Simulation summary

1. TlAg$_{2}$BS$_{3}$ [No. 59]: r2SCAN calculated energy band gap 1.77 eV
2. RaMn$_{2}$ThO$_{6}$ [No. 26]: r2SCAN calculated energy band gap 0.00 eV
3. Be$_{5}$O$_{2}$N$_{2}$ [No. 115]: PBE density 2.78 g cm⁻³, energy relative to competing phases 102 meV per atom, cohesive energy (E$_{coh}$) 5.64 eV atom⁻¹
4. Cu2Sb-type Mn$_{2}$Sb: r2SCAN with spin-orbit coupling in second variation r2SCAN orbital moment on the atom with the largest magnetic moment 0.014 Bohr magnetons
5. BaCuSeF [P4/nmm]: a fit to the RPA's screening (on r2SCAN's bands) inverse screening length 1.28 Å⁻¹
6. RhPS [No. 29]: r2SCAN calculated energy band gap 1.63 eV
7. Ag2Fe2Cr3O13 [C2]: r2SCAN+rVV10 site magnetic moment (max.) 3.50 Bohr magnetons, magnetic polarization J 0.00 T, energy by which FM order is favored over the best competing order -253 meV per magnetic atom
8. RaBaBr4 [P21/m]: r2SCAN+rVV10 density 5.44 g cm⁻³, energy relative to competing phases 1 meV per atom, cohesive energy (E$_{coh}$) 4.17 eV atom⁻¹
9. Mn$_{6}$FeGaN$_{2}$ [No. 225]: r2SCAN density 6.63 g cm⁻³, energy relative to competing phases 34 meV per atom, cohesive energy (E$_{coh}$) 3.97 eV atom⁻¹, electronic DOS g(E$_{F}$) 0.42 per eV per atom
10. NaBeN [Cmce]: AFQMC on cohesion (against r2SCAN+rVV10) cohesive energy correction ΔE$_{coh}$ from AFQMC -0.16 eV atom⁻¹
11. WF$_{3}$ [No. 221]: r2SCAN+U atomic volume 17.6 Å³ per atom
12. MnFeCoNi [F-43m]: PBE site magnetic moment (max.) 3.23 Bohr magnetons, magnetic polarization J 2.14 T, spin polarization ratio at the Fermi energy (absolute value) 72 %, energy by which FM order is favored over the best competing order 88 meV per magnetic atom [expt.: MnFeCoNi (fcc, Fm-3m): saturation moment per atom = 0.19 μB (as-cast, not at 0 K)]
13. WReB [No. 46]: r2SCAN modulus of rigidity (G) 182.5 GPa, Young's modulus 471 GPa
14. MoO$_{3}$ [No. 63]: r2SCAN r2SCAN high-frequency relative permittivity 7.09 [expt.: MoO3 (Pnma): electronic permittivity = 5.7]
15. Ca6GaSiN2 [Fm-3m]: r2SCAN net spin moment 0.00 Bohr magnetons per atom
16. Tl$_{2}$PbSnS$_{4}$ [No. 4]: r2SCAN+rVV10 formation enthalpy -0.53 eV atom⁻¹